Calculated properties

monoclinic hafnia, In_Hf–Liᵢ center, charge +1, spin 1/2, about C1 symmetry, nucleus: Hf with 7 O at 2.07 to 2.19 Å, 2.16 Å from the atom with the most spin by DFT-HSE06 (remark: the isotropic part lacks core polarization) -> isotropic ¹⁷⁷Hf hyperfine coupling a -20.7 MHz, axial ¹⁷⁷Hf hyperfine coupling b (A∥ = a + 2b) -0.77 MHz